When P substituting for W at the coincidence interface of tetragonal WSi2(110) with Si-terminated 3C-SiC(111) (A = 0.71 nm² per solute, coincidence lattice of 4:9 surface meshes, azimuthal rotation 0.2°, SiC strained by -1.7% and -2.5%) is calculated with RPBE (remark: not checked against measurements; an idealized interface, with no sites tried inside the SiC), the segregation energy from a substitutional site in bulk WSi2 (negative if bound) (most stable site) is -2.78 eV.
When the reaction Cl* + H* → HCl(g) (recombinative desorption; both atoms leave one Si atom) with both atoms from the first of two neighbouring top atoms that aren't dimerised (SiH-Cl and SiH-H) on otherwise H-covered Si(001)-2×1, strained by +3.0% in its plane (2.51 nm² cell) is calculated with transition-state theory on RPBE//r2SCAN+rVV10 (remark: r2SCAN+rVV10 missed its lab check on barriers), the log10 of the rate constant of crossing the barrier in s⁻¹ (400 °C) is -3.6, the log10 of the rate constant of crossing the barrier in s⁻¹ (600 °C) is 0.5, the log10 of the rate constant of crossing the barrier in s⁻¹ (800 °C) is 3.0 and the log10 of the rate constant of crossing the barrier in s⁻¹ (1000 °C) is 4.7.
When the reaction WF6 → WF5* + F* at a full inhibitor layer of acetic acid (bound by AcOH + NH2* → C2H3O2* + NH3; 4.3 per nm²), less one molecule per cell, on amorphous Si₃N₄ with surface densities of 4.3 NH₂ and 4.3 NH per nm² (10 Pa gas pressure, 1.16 nm² cell) is calculated with transition-state theory on rev-vdW-DF2//r2SCAN+rVV10 (remark: not checked against measurements; its edge-sharing tetrahedra may be unusually reactive; one patch of a glass that a learned potential made; the product can fall back, so it assumes a further step that takes 1 s; the slab has a lower form; with estimated vibrations), the log10 of the net rate per site in s⁻¹, ignoring competing reactions (250 °C) is -5.5, the log10 of the net rate per site in s⁻¹, ignoring competing reactions (400 °C) is -7.0 and the log10 of the net rate per site in s⁻¹, ignoring competing reactions (550 °C) is -7.9.
When lanthanum and cerium co-doped monoclinic ZrO₂ (P21/c) on 6.25% and 3.12% of cation sites respectively, with 1.56% of O sites vacant for charge compensation (zero stress, one Zr₂₉La₂CeO₆₃ special quasirandom structure (SQS)) is calculated with HSE06 hybrid DFT, the mean static permittivity (at fixed strain) is 21.2, the lowest principal static permittivity (at fixed strain) is 18.1, the middle principal static permittivity (at fixed strain) is 21.9 and the highest principal static permittivity (at fixed strain) is 23.6.
We ran ωB97M-V without VV10//ωB97X-D3(BJ) on gaseous Mo(NtBu)Cl2 (name: (tert-butylimido)dichloromolybdenum) and found that its dipole moment is 4.27 D.
We ran r2SCAN meta-GGA on vacancy-mediated Mo diffusion in NNb (P-6m2, no. 187) (at a Nb lattice site with a paired Nb vacancy, rich limits bounded by the pure elements or by spontaneously forming vacancies, no competing compounds included) (remark: this method missed its lab check; diffusion in real samples may be far faster) and found that its activation energy of diffusion with equilibrium vacancies (Nb-rich) is 6.86 eV and its activation energy of diffusion with equilibrium vacancies (N-rich) is 4.20 eV.
When S-doped GaAs (F-43m, 8.1×10²⁰ cm⁻³, 3.7% of As sites substituted) (periodically repeated neutral dopants, lattice constants fixed at the undoped r2SCAN values, no SOC) is calculated with r2SCAN meta-GGA (remark: the same calculation in HSE06 missed its lab check), the calculated change in the band gap on doping (between the host-like band edges) is -0.136 eV.
We ran binary-encounter-Bethe (BEB) theory on Hartree-Fock orbitals with an ωB97M-V threshold on gaseous c-C3H6 (name: cyclopropane) (remark: not checked against measurements) and found that its total electron-impact ionization cross section at 12 eV is 0.243 Å², its total electron-impact ionization cross section at 15 eV is 1.02 Å², its total electron-impact ionization cross section at 20 eV is 2.63 Å², its total electron-impact ionization cross section at 30 eV is 5.21 Å², its total electron-impact ionization cross section at 50 eV is 7.38 Å² and its total electron-impact ionization cross section at 70 eV is 7.84 Å².
When a ligand-exchange intermediate for TaI₅(g) + Al(CH₃)₃(g) → Ta(CH₃)I₄(g) + Al(CH₃)₂I(g) (spin singlet, original and newly formed bonds coexisting) is calculated with PW6B95-D3(BJ)//ωB97X-D3(BJ) (remark: not checked against measurements), the enthalpy at 298 K relative to the separated reactants is -72.5 kJ/mol.
We ran transition-state theory on rev-vdW-DF2//r2SCAN+rVV10 on the reaction Mo(C6H6)2 → C12H11Mo* + H* (by C-H scission) at a full inhibitor layer of butanethiol (bound by BuSH → C4H9* + S* + ½ H2; 2.7 per nm²) on bare W(110) (1.48 nm² cell, gas at 10 Pa) (remark: not checked against measurements; from a constrained structure, not a true saddle; the inhibitors move aside, over an unknown barrier; the top may be a constrained point on the way into the layer; the true top may be higher; with estimated vibrations) and found that its Arrhenius activation energy of the reaction from the adsorbed state (250 °C) is 1.71 eV, its log10 of the rate constant of the reaction from the adsorbed state in s⁻¹ (250 °C) is -4.5 and its log10 of the reverse rate constant in s⁻¹ (250 °C) is -0.7.
We ran r2SCAN+rVV10 on the reaction Mg-O + H2O → Mg-OH + H-O of one molecule with one Mg-O bond in a-MgSiO₃ (for one 1.91 Å bond chosen for a low-energy transition state, attacked Mg bonded to 5 O, leaving O bonded to 1 Si and 2 Mg at 88° and 170° to that bond) (remark: a learned potential made the glass; other bonds change too) and found that its zero-point correction to the energy of the molecule beside the bond before it reacts (relative to the free gas and the empty glass) is 0.13 eV.
When the reaction cyclo[CH2CH2CH2CHCH]* → cyclo[CH2CH2CHCHCH]* + H* on Mo/Si-terminated tetragonal MoSi2(110) is calculated with harmonic transition-state theory on RPBE//rev-vdW-DF2 (remark: the reactant is unbound in this method, so this means little), the log10 of the forward rate constant in s⁻¹ (200 °C) is 6.3, the log10 of the forward rate constant in s⁻¹ (300 °C) is 7.5 and the log10 of the forward rate constant in s⁻¹ (400 °C) is 8.3.